Simulation summary

Within r2SCAN, Sr3GeO5 (P-43m) is found to have a strongest IR peak position of 734 1/cm, a band strength A of the most intense IR absorption of 1512 km/mol, a total infrared intensity of 4774 km/mol and a highest LO frequency of the IR-active modes of 779 1/cm. LaYS3 (P21/m) (at 600 K) was studied in r2SCAN, where its wavenumber below which modes carry 50% of the heat in a polycrystal with 100 nm grains equals 50 1/cm and its wavenumber below which modes carry 90% of the heat in a polycrystal with 100 nm grains equals 145 1/cm. VOF (P2_1) was studied in r²SCAN+U and HSE06, where its strongest IR peak position equals 451 1/cm, its band strength A of the most intense IR absorption equals 877 km/mol, its total infrared intensity equals 2488 km/mol and its highest LO frequency of the IR-active modes equals 783 1/cm. N-type carriers in BaGaSnH (P3m1) was studied in HSE06+SOC, where its thermoelectric power at 300 K and a carrier density of 1e+18 cm⁻³ equals -358 uV/K, its thermoelectric power at 300 K and a carrier density of 1e+19 cm⁻³ equals -231 uV/K, its thermoelectric power at 300 K and a carrier density of 1e+20 cm⁻³ equals -118 uV/K and its thermoelectric power at 300 K and a carrier density of 1e+21 cm⁻³ equals -33 uV/K. Within r2SCAN, the Pd 3d core level of Pd12Au3Sb (P4/mmm) (reference: palladium, in space group 225) is found to have an electron binding energy with the Fermi level taken as zero of 335.19 eV, a BE shift of 0.11 eV, an initial-state term of the binding energy shift ΔEB of -0.18 eV and a screening contribution to ΔEB of 0.28 eV. Within r2SCAN, Gd7YO12 (I2_12_12_1) is found to have a r.m.s. amplitude of vibration of gadolinium parallel to the a axis at 298 K of 0.065 angstrom, a root mean square displacement (RMSD) of Gd along the crystallographic b axis at 298 K of 0.065 angstrom, a r.m.s. amplitude of thermal vibration of Gd along the c-axis at T = 298 K of 0.065 angstrom, a r.m.s. amplitude of vibration of yttrium parallel to the a axis at 298 K of 0.063 angstrom, a root mean square displacement (RMSD) of Y along the crystallographic b axis at 298 K of 0.064 angstrom and a r.m.s. amplitude of thermal vibration of Y along the c-axis at T = 298 K of 0.064 angstrom. Within r2SCAN, FeCo3Ga2 (P4/mmm) is found to have a phonon free energy at 50 K of 38 meV/atom, a phonon free energy at 100 K of 36 meV/atom, a phonon free energy at 200 K of 23 meV/atom, a phonon free energy at 298 K of -1 meV/atom, a phonon free energy at 600 K of -115 meV/atom and a phonon free energy at 1000 K of -326 meV/atom. Within r2SCAN, MgGa2GeO6 (C2/c) is found to have a constant-volume specific heat (Cv, 298 K) of 0.550 J/g·K.